r2SCAN, with a core hole gives Mo4Nb4Sr3Na2K3O24 (space group C2) (element: Nb) a mean Nb 3d5/2 binding energy with a core hole of 205.50 eV and a range of the Nb 3d5/2 binding energies over the sites of 0.02 eV.